crystal  theory  remark  result
trigonal GaPO4(0001)/rhombohedral NaBiO3(0001) stack  r²SCAN+rVV10  -  work of separation 0.94 J/m²; shortest distance across 1.84 Å; interface dipole 2.72 eV
orthorhombic YScO3(100)/orthorhombic GdScO3(100) interface  r²SCAN+rVV10 with HSE06 band edges  4f levels left out  valence offset (film less substrate) -0.04 eV; conduction offset (film less substrate) -0.02 eV
cubic MnS(100)/orthorhombic Sb2Se3(101) stack  r²SCAN+rVV10  -  work of separation 0.31 J/m²; shortest distance across 2.79 Å; interface dipole 0.27 eV
interface between CaSi and BP(001)  r²SCAN with HSE06 band edges  this method failed a lab check: a barrier's change between two contacts on one III–V crystal; this method failed a lab check: a barrier's change between two nitrides or other such compounds on Si or Ge  electron barrier 0.83 eV; hole barrier 1.12 eV